Within r2SCAN+rVV10, an m-HfO2 (001) slab in vacuum (P21/c, 6 cation layers) (1 O adsorbed as peroxide per 26 Å² cell on each surface) (remark: not checked against measurements) is found to have a mean cation–anion bond length in cation layer 1 (numbered from the surface, average of the two faces) of 2.092 Å, a mean cation–anion bond length in cation layer 2 (numbered from the surface, average of the two faces) of 2.126 Å and a mean cation–anion bond length in cation layer 3 (numbered from the surface, average of the two faces) of 2.125 Å.
Within r2SCAN+rVV10, a free-standing (110) film of 4 cation layers cut from tetragonal (P42/nmc) Hf0.5Zr0.5O2 (indexed on a 3.6 × 3.6 × 5.2 Å cell, Hf and Zr in alternate planes, with 2 H2O taken up on each face per 26 Å² cell) (remark: not checked against measurements) is found to have a mean cation–anion bond length in cation layer 1 (numbered from the surface, average of the two faces) of 2.191 Å and a mean cation–anion bond length in cation layer 2 (numbered from the surface, average of the two faces) of 2.134 Å.
an m-ZrO2 (100) slab in vacuum (P21/c, 6 cation layers) (2 O adsorbed as peroxide per 28 Å² cell on each surface) was studied in r2SCAN+rVV10 (remark: not checked against measurements), where its mean cation–anion bond length in cation layer 1 (numbered from the surface, average of the two faces) equals 2.125 Å, its mean cation–anion bond length in cation layer 2 (numbered from the surface, average of the two faces) equals 2.144 Å and its mean cation–anion bond length in cation layer 3 (numbered from the surface, average of the two faces) equals 2.143 Å.
Within r2SCAN+rVV10, a substrate-free (-201) film of beta-Ga2O3 (C2/m) made up of 10 cationic layers (12.2 x 3.0 x 5.8 Å reference cell for hkl, uncovered surfaces) (remark: not checked against measurements) is found to have a mean cation–anion bond length in cation layer 1 (numbered from the surface, average of the two faces) of 1.915 Å, a mean cation–anion bond length in cation layer 2 (numbered from the surface, average of the two faces) of 1.927 Å, a mean cation–anion bond length in cation layer 3 (numbered from the surface, average of the two faces) of 1.930 Å, a mean cation–anion bond length in cation layer 4 (numbered from the surface, average of the two faces) of 1.930 Å and a mean cation–anion bond length in cation layer 5 (numbered from the surface, average of the two faces) of 1.930 Å.
Within r2SCAN+rVV10, an unsupported w-AlN(10-10) film (P6_3mc, 6 cation layers) (2×1 supercell, 1 NH3 adsorbed on each surface per 31 Å² cell) (remark: not checked against measurements) is found to have a mean cation–anion bond length in cation layer 1 (numbered from the surface, average of the two faces) of 1.889 Å, a mean cation–anion bond length in cation layer 2 (numbered from the surface, average of the two faces) of 1.889 Å and a mean cation–anion bond length in cation layer 3 (numbered from the surface, average of the two faces) of 1.888 Å.
Within r2SCAN+rVV10, a free-standing (110) film of 4 cation layers cut from rutile (P42/mnm) SnO2 (at +2% biaxial strain, bare) (remark: not checked against measurements) is found to have a mean cation–anion bond length in cation layer 1 (numbered from the surface, average of the two faces) of 2.075 Å and a mean cation–anion bond length in cation layer 2 (numbered from the surface, average of the two faces) of 2.084 Å.
Within r2SCAN+rVV10, a free-standing (10-11) film of 4 cation layers cut from hexagonal (P-3m1) La2O3 (indexed on a 3.9 × 3.9 × 6.1 Å cell, bare) (remark: not checked against measurements) is found to have a mean cation–anion bond length in cation layer 1 (numbered from the surface, average of the two faces) of 2.357 Å and a mean cation–anion bond length in cation layer 2 (numbered from the surface, average of the two faces) of 2.442 Å.
Within r2SCAN+rVV10, a suspended 12-cation-layer-thick TiO2 membrane cut parallel to the (110) plane of anatase (I41/amd) (adsorbate density 1 H2O/25 Å² on each face) (remark: not checked against measurements) is found to have a mean cation–anion bond length in cation layer 1 (numbered from the surface, average of the two faces) of 1.873 Å, a mean cation–anion bond length in cation layer 2 (numbered from the surface, average of the two faces) of 1.944 Å, a mean cation–anion bond length in cation layer 3 (numbered from the surface, average of the two faces) of 1.942 Å, a mean cation–anion bond length in cation layer 4 (numbered from the surface, average of the two faces) of 1.946 Å, a mean cation–anion bond length in cation layer 5 (numbered from the surface, average of the two faces) of 1.944 Å and a mean cation–anion bond length in cation layer 6 (numbered from the surface, average of the two faces) of 1.945 Å.
the 12-cation-layer α-Al2O3(10-10) slab (corundum, R-3c) in vacuum (indexed in a 4.8 × 4.8 × 13.0 Å basis, double-sided NH3 adsorption, 2 per side per 62 Å² cell) was studied in r2SCAN+rVV10 (remark: not checked against measurements), where its mean cation–anion bond length in cation layer 1 (numbered from the surface, average of the two faces) equals 1.855 Å, its mean cation–anion bond length in cation layer 2 (numbered from the surface, average of the two faces) equals 1.893 Å, its mean cation–anion bond length in cation layer 3 (numbered from the surface, average of the two faces) equals 1.893 Å, its mean cation–anion bond length in cation layer 4 (numbered from the surface, average of the two faces) equals 1.900 Å, its mean cation–anion bond length in cation layer 5 (numbered from the surface, average of the two faces) equals 1.899 Å and its mean cation–anion bond length in cation layer 6 (numbered from the surface, average of the two faces) equals 1.898 Å.